According to scalar-relativistic MP2, an isolated neutral P–Hg atom pair (lowest state found, referenced to the free atoms) (remark: not checked against measurements) has an interatomic potential at 1.1 Å of 87.58 eV, an interatomic potential at 1.2 Å of 56.41 eV, an interatomic potential at 1.3 Å of 36.69 eV, an interatomic potential at 1.4 Å of 23.91 eV, an interatomic potential at 1.5 Å of 15.52 eV and an interatomic potential at 1.6 Å of 9.981 eV.
According to scalar-relativistic r2SCAN, an isolated pair of neutral Sb and Tl atoms (lowest electronic state found, relative to the separate atoms) (remark: not checked against measurements) has an interatomic potential at 0.9 Å of 560.2 eV, an interatomic potential at 1 Å of 356.4 eV and an interatomic potential at 1.1 Å of 227.3 eV.
At the scalar-relativistic Hartree-Fock level, an isolated pair of neutral Cd and Ir atoms (lowest electronic state found, relative to the separate atoms) (remark: not checked against measurements; lacks spin-orbit coupling, which matters here) shows an interatomic potential at 1.8 Å of 11.09 eV, an interatomic potential at 2 Å of 4.618 eV, an interatomic potential at 2.2 Å of 1.710 eV and an interatomic potential at 2.4 Å of 0.480 eV.
At the scalar-relativistic ωB97M-V level, an isolated neutral Pd–Au atom pair (lowest state found, referenced to the free atoms) (remark: not checked against measurements) shows an interatomic potential at 0.9 Å of 449.6 eV, an interatomic potential at 1 Å of 280.5 eV, an interatomic potential at 1.1 Å of 179.7 eV, an interatomic potential at 1.2 Å of 116.3 eV, an interatomic potential at 1.3 Å of 76.05 eV and an interatomic potential at 1.4 Å of 49.06 eV.
At the scalar-relativistic MP2 level, an isolated neutral Ti–Rh atom pair (lowest state found, referenced to the free atoms) (remark: not checked against measurements) shows an interatomic potential at 0.3 Å of 6744.1 eV, an interatomic potential at 0.35 Å of 4512.6 eV, an interatomic potential at 0.4 Å of 3148.9 eV, an interatomic potential at 0.45 Å of 2265.9 eV, an interatomic potential at 0.5 Å of 1668.8 eV and an interatomic potential at 0.6 Å of 952.7 eV.
At the scalar-relativistic PBE0 level, an isolated neutral Sb–Hf atom pair (lowest state found, referenced to the free atoms) (remark: not checked against measurements; lacks spin-orbit coupling, which matters here) shows an interatomic potential at 1.8 Å of 8.956 eV, an interatomic potential at 2 Å of 1.762 eV, an interatomic potential at 2.2 Å of -1.451 eV and an interatomic potential at 2.4 Å of -2.543 eV.
According to scalar-relativistic LDA, an isolated neutral Ta–Tl atom pair (lowest state found, referenced to the free atoms) (remark: not checked against measurements; lacks spin-orbit coupling, which matters here) has an interatomic potential at 2 Å of 2.732 eV, an interatomic potential at 2.2 Å of -0.252 eV, an interatomic potential at 2.4 Å of -1.772 eV and an interatomic potential at 2.6 Å of -2.411 eV.
According to scalar-relativistic LDA, an isolated neutral Mn–Sb atom pair (lowest state found, referenced to the free atoms) (remark: not checked against measurements) has an interatomic potential at 1.3 Å of 42.64 eV, an interatomic potential at 1.4 Å of 27.30 eV, an interatomic potential at 1.5 Å of 17.12 eV, an interatomic potential at 1.6 Å of 9.891 eV, an interatomic potential at 1.8 Å of 2.154 eV and an interatomic potential at 2 Å of -0.970 eV.
According to scalar-relativistic r2SCAN, an isolated neutral Be–S atom pair (lowest state found, referenced to the free atoms) (remark: not checked against measurements) has an interatomic potential at 0.3 Å of 730.4 eV, an interatomic potential at 0.35 Å of 515.4 eV, an interatomic potential at 0.4 Å of 369.6 eV, an interatomic potential at 0.45 Å of 269.5 eV, an interatomic potential at 0.5 Å of 200.2 eV and an interatomic potential at 0.6 Å of 117.1 eV.
At the scalar-relativistic Hartree-Fock level, an isolated neutral Cr–Ge atom pair (lowest state found, referenced to the free atoms) (remark: not checked against measurements) shows an interatomic potential at 2 Å of 1.516 eV and an interatomic potential at 2.2 Å of 0.155 eV.
At the scalar-relativistic ωB97M-V level, an isolated neutral N–Sr atom pair (lowest state found, referenced to the free atoms) (remark: not checked against measurements) shows an interatomic potential at 1 Å of 42.32 eV, an interatomic potential at 1.1 Å of 24.97 eV, an interatomic potential at 1.2 Å of 14.70 eV, an interatomic potential at 1.3 Å of 8.571 eV, an interatomic potential at 1.4 Å of 4.807 eV and an interatomic potential at 1.5 Å of 2.400 eV.
According to scalar-relativistic CCSD(T), an isolated neutral C–As atom pair (lowest state found, referenced to the free atoms) (remark: not checked against measurements) has an interatomic potential at 1.5 Å of -3.353 eV.